α-cristobalite SiO2(101) surface with 4.9 single silanol groups per nm², band of the antisymmetric C-H stretch of CH3 bonded to Ga (4 modes per cell) at the reacting site after the step O-SiMe3* + GaMe3 → O-GaMe2* + SiMe4 (earlier: SiMe3(NMe2) binds at O-H and loses NMe2 as HNMe2), lateral cell size 1.6 nm²
functional: DFT-PBEsol
remark: not checked against measurements; the product may have lower forms; rough, from few k-points
infrared intensity (per cell, summed over both in-plane directions): 15 km/mol

a-InGaZnO4 terminated by OH at an areal density of 6.9 nm⁻², band of the Zn-O stretch of OH bonded to two Zn (one mode per cell) at the reacting site after the step O-AlCl2* + H2O → O-AlCl(OH)* + HCl (earlier: AlCl3 monomer binds at O-H and loses Cl as HCl), lateral cell size 1.2 nm²
functional: DFT-PBEsol
remark: not checked against measurements; one small patch, and a learned potential made the glass; the product may have lower forms; less sure, as it couples to atoms that were held
infrared intensity (per cell, field normal to the surface): 2.8 km/mol

(0001)-oriented β-Si3N4 with 6.0 NH2 and 6.0 NH surface species per nm², band of the symmetric N-H stretch of weakly hydrogen-bonded NH2 bonded to Si (2 modes per cell) at the reacting site after the step Ru(dmbd)(CO)3 → Ru(dmbd)(CO)2* + CO (dmbd = 2,3-dimethylbutadiene), lateral cell size 1.5 nm²
functional: r²SCAN+rVV10
remark: not checked against measurements; the product may have lower forms
infrared intensity (per cell, field normal to the surface): 15 km/mol

Si(110) surface with all other sites capped by H, band of the Si-H stretch of SiH bonded to three Si (one mode per cell) at the reacting site after the step Si2H5* → SiH* + SiH4(g) (at two bonded surface atoms (Si-Si2H5 and Si-H)), lateral cell size 1.3 nm²
functional: r²SCAN+rVV10
remark: not checked against measurements; the product may have lower forms
infrared intensity (per cell, field normal to the surface): 5.1 km/mol